First-principles data

ordered Cd₀.₆Zn₀.₄Se₀.₄Te₀.₆ (R3m), +1.5% biaxial strain in the (0001) plane, other dimensions held by HSE06 → computed band-gap energy 1.18 eV
Al3P2As (I-4m2), at 3 GPa by DD-RSH-CAM → computed band-gap energy 2.20 eV